DFT results

La4Cu2S3 (P-3m1) by DFT (r2SCAN) -> transport spin polarisation Pt (negative for minority spin) 0.0 %